Relaxed structures from a DFT study of the gas-phase silylation Ti(N(CH3)2)2Cl2 + Si2H6 → Ti(N(CH3)2)(SiH3)Cl2 + SiH3N(CH3)2

They can include metastable forms and fragments. Learned potentials proposed many of the starting structures.

The products' complex (4 C, 2 Cl, 18 H, 2 N, 2 Si and 1 Ti atoms, singlet), relaxed in ωB97X-D3(BJ):
29
pbc="F F F"
Ti 0.17 0.842 0.182
C -0.886 -1.71 1.698
H -1.53 -2.598 1.824
H -0.774 -1.208 2.667
H 0.113 -2.041 1.37
N -1.459 -0.782 0.701
C -1.731 -1.516 -0.552
H -2.465 -2.327 -0.391
H -0.797 -1.965 -0.924
H -2.119 -0.827 -1.312
C 2.711 -0.517 -0.245
H 3.551 0.064 -0.663
H 2.722 -0.4 0.847
H 2.869 -1.583 -0.489
N 1.445 -0.053 -0.794
C 1.368 -0.143 -2.246
H 0.408 0.253 -2.607
H 1.462 -1.194 -2.574
H 2.177 0.444 -2.715
Cl 0.728 1.04 2.35
Cl -1.474 1.795 -1.074
Si 1.346 3.035 -0.173
H 1.468 3.34 -1.633
H 2.743 3 0.364
H 0.66 4.196 0.463
Si -2.889 0.067 1.34
H -2.447 1.285 2.05
H -3.549 -0.858 2.302
H -3.822 0.361 0.234
